First-principles data

rev-vdW-DF2 gives the reaction CO2* → CO* + O* on Ru(0001) precovered with 9.8 O per nm² (1.02 nm² cell) (remark: not checked against measurements) a ΔrE for separately adsorbed species of -0.46 eV.